Computed values

| Compound | Case | Method | Remark | Result |
|---|---|---|---|---|
| amorphous indium silicon oxide (In:Si = 14:1 in atomic ratio) with interstitial hydrogen | mean over samples | HSE06 + transition-state theory with r2SCAN prefactors | a learned potential made the glass; the activation energy is too high, to judge by measurements on In-Ga-Zn oxides | log₁₀ D$_{eff}$ (cm² s⁻¹) at 100 °C, accounting for trapping in charge state -1, with the Fermi level at the conduction-band minimum -17.8; log₁₀ D$_{eff}$ (cm² s⁻¹) at 200 °C, accounting for trapping in charge state -1, with the Fermi level at the conduction-band minimum -14.4; log₁₀ D$_{eff}$ (cm² s⁻¹) at 300 °C, accounting for trapping in charge state -1, with the Fermi level at the conduction-band minimum -12.1; log₁₀ D$_{eff}$ (cm² s⁻¹) at 400 °C, accounting for trapping in charge state -1, with the Fermi level at the conduction-band minimum -10.6 |
| interstitial H in amorphous In-Ga oxide (In:Ga = 1:1) | 180-atom sample no. 1 | HSE06 (relaxed in HSE06) + transition-state theory with r2SCAN prefactors | a learned potential made the glass; the activation energy is too high, to judge by measurements | log10 of the defect diffusion coefficient in cm²/s for charge state +1 at 100 °C -19.0; log10 of the defect diffusion coefficient in cm²/s for charge state +1 at 200 °C -15.1; log10 of the defect diffusion coefficient in cm²/s for charge state +1 at 300 °C -12.8; log10 of the defect diffusion coefficient in cm²/s for charge state +1 at 400 °C -11.1 |
| H interstitial in amorphous In-Ga-Zn-O (In:Ga:Zn = 2:1:2) | 161-atom sample no. 7 | HSE06 (relaxed in HSE06) + transition-state theory with r2SCAN prefactors | a learned potential made the glass; the activation energy is too high, to judge by measurements | log10 of the defect diffusion coefficient in cm²/s for charge state +1 at 100 °C -17.8; log10 of the defect diffusion coefficient in cm²/s for charge state +1 at 200 °C -14.3; log10 of the defect diffusion coefficient in cm²/s for charge state +1 at 300 °C -12.0; log10 of the defect diffusion coefficient in cm²/s for charge state +1 at 400 °C -10.3 |
| amorphous tin zinc oxide (Sn:Zn = 1:1 in atomic ratio) with interstitial hydrogen | 155-atom sample no. 5 | r2SCAN + transition-state theory | a learned potential made the glass; the activation energy is too high, to judge by measurements on In-Ga-Zn oxides | log10 of the defect diffusion coefficient in cm²/s for charge state +1 at 100 °C -17.4; log10 of the defect diffusion coefficient in cm²/s for charge state +1 at 200 °C -14.1; log10 of the defect diffusion coefficient in cm²/s for charge state +1 at 300 °C -11.9; log10 of the defect diffusion coefficient in cm²/s for charge state +1 at 400 °C -10.4 |
| amorphous gallium zinc oxide (Ga:Zn = 1:1 in atomic ratio) with interstitial hydrogen | 162-atom sample no. 4 | HISS + transition-state theory with r2SCAN prefactors | a learned potential made the glass; the activation energy is too high, to judge by measurements | log₁₀ D$_{eff}$ (cm² s⁻¹) at 100 °C, accounting for trapping in charge state -1, with the Fermi level at the conduction-band minimum -21.9; log₁₀ D$_{eff}$ (cm² s⁻¹) at 200 °C, accounting for trapping in charge state -1, with the Fermi level at the conduction-band minimum -17.6; log₁₀ D$_{eff}$ (cm² s⁻¹) at 300 °C, accounting for trapping in charge state -1, with the Fermi level at the conduction-band minimum -14.8; log₁₀ D$_{eff}$ (cm² s⁻¹) at 400 °C, accounting for trapping in charge state -1, with the Fermi level at the conduction-band minimum -12.8 |
| interstitial H in amorphous In-W oxide (In:W = 5:1) | 165-atom sample no. 4 | HSE06 (relaxed in HSE06) + transition-state theory with r2SCAN prefactors | a learned potential made the glass; the activation energy is too high, to judge by measurements on In-Ga-Zn oxides | log₁₀ D$_{eff}$ (cm² s⁻¹) at 100 °C, accounting for trapping in charge state -1, with the Fermi level at the conduction-band minimum -19.1; log₁₀ D$_{eff}$ (cm² s⁻¹) at 200 °C, accounting for trapping in charge state -1, with the Fermi level at the conduction-band minimum -15.4; log₁₀ D$_{eff}$ (cm² s⁻¹) at 300 °C, accounting for trapping in charge state -1, with the Fermi level at the conduction-band minimum -13.0; log₁₀ D$_{eff}$ (cm² s⁻¹) at 400 °C, accounting for trapping in charge state -1, with the Fermi level at the conduction-band minimum -11.2 |
| oxygen vacancy in amorphous indium–gallium–zinc oxide (In:Ga:Zn atomic ratio 1:3:2) | 168-atom sample no. 1 | HSE06 (relaxed in HSE06) + transition-state theory with r2SCAN prefactors | a learned potential made the glass; not checked against measurements; corrected for the glass's own relaxation | log10 of the defect diffusion coefficient in cm²/s for charge state +2 at 100 °C -23.0; log10 of the defect diffusion coefficient in cm²/s for charge state +2 at 200 °C -18.4; log10 of the defect diffusion coefficient in cm²/s for charge state +2 at 300 °C -15.5; log10 of the defect diffusion coefficient in cm²/s for charge state +2 at 400 °C -13.4 |
| interstitial H in non-crystalline SnO$_2$ | mean over samples | r2SCAN + transition-state theory | a learned potential made the glass; the activation energy is too high, to judge by measurements on In-Ga-Zn oxides | log10 of the defect diffusion coefficient in cm²/s for charge state +1 at 100 °C -18.1; log10 of the defect diffusion coefficient in cm²/s for charge state +1 at 200 °C -14.6; log10 of the defect diffusion coefficient in cm²/s for charge state +1 at 300 °C -12.4; log10 of the defect diffusion coefficient in cm²/s for charge state +1 at 400 °C -10.8 |
| H interstitial in amorphous In-Sn-Zn-O (In:Sn:Zn = 4:1:1) | mean over samples | r2SCAN + transition-state theory | a learned potential made the glass; the activation energy is too high, to judge by measurements on In-Ga-Zn oxides | log₁₀ D$_{eff}$ (cm² s⁻¹) at 100 °C, accounting for trapping in charge state -1, with the Fermi level at the conduction-band minimum -16.9; log₁₀ D$_{eff}$ (cm² s⁻¹) at 200 °C, accounting for trapping in charge state -1, with the Fermi level at the conduction-band minimum -13.6; log₁₀ D$_{eff}$ (cm² s⁻¹) at 300 °C, accounting for trapping in charge state -1, with the Fermi level at the conduction-band minimum -11.5; log₁₀ D$_{eff}$ (cm² s⁻¹) at 400 °C, accounting for trapping in charge state -1, with the Fermi level at the conduction-band minimum -10.0 |
| oxygen vacancy in amorphous indium–gallium–zinc oxide (In:Ga:Zn atomic ratio 10:1:1) | mean over samples | r2SCAN + transition-state theory | a learned potential made the glass; not checked against measurements | log₁₀ D$_{eff}$ (cm² s⁻¹) at 100 °C, accounting for trapping in charge state 0, with the Fermi level at the conduction-band minimum -18.9; log₁₀ D$_{eff}$ (cm² s⁻¹) at 200 °C, accounting for trapping in charge state 0, with the Fermi level at the conduction-band minimum -15.3; log₁₀ D$_{eff}$ (cm² s⁻¹) at 300 °C, accounting for trapping in charge state 0, with the Fermi level at the conduction-band minimum -13.0 |
| oxygen vacancy in amorphous mixed In–Zn oxide, metal ratio In:Zn = 2:1 | 168-atom sample no. 3 | HISS + transition-state theory with r2SCAN prefactors | a learned potential made the glass; not checked against measurements; corrected for the glass's own relaxation; a lower path may be missing | log10 of the defect diffusion coefficient in cm²/s for charge state +2 at 100 °C -19.9; log10 of the defect diffusion coefficient in cm²/s for charge state +2 at 200 °C -16.1; log10 of the defect diffusion coefficient in cm²/s for charge state +2 at 300 °C -13.6; log10 of the defect diffusion coefficient in cm²/s for charge state +2 at 400 °C -11.8 |
| an O vacancy in amorphous In-Ga-Zn oxide (In:Ga:Zn = 1:2:1) | 171-atom sample no. 3 | HISS + transition-state theory with r2SCAN prefactors | a learned potential made the glass; not checked against measurements; corrected for the glass's own relaxation | log10 of the defect diffusion coefficient in cm²/s for charge state +2 at 100 °C -22.8; log10 of the defect diffusion coefficient in cm²/s for charge state +2 at 200 °C -18.7; log10 of the defect diffusion coefficient in cm²/s for charge state +2 at 300 °C -16.0; log10 of the defect diffusion coefficient in cm²/s for charge state +2 at 400 °C -14.1 |
| H interstitial in amorphous In-Sn-Zn-O (In:Sn:Zn = 3:1:2) | mean over samples | HSE06 + transition-state theory with r2SCAN prefactors | a learned potential made the glass; the activation energy is too high, to judge by measurements on In-Ga-Zn oxides | log10 of the defect diffusion coefficient in cm²/s for charge state +1 at 100 °C -16.7; log10 of the defect diffusion coefficient in cm²/s for charge state +1 at 200 °C -13.6; log10 of the defect diffusion coefficient in cm²/s for charge state +1 at 300 °C -11.6; log10 of the defect diffusion coefficient in cm²/s for charge state +1 at 400 °C -10.1 |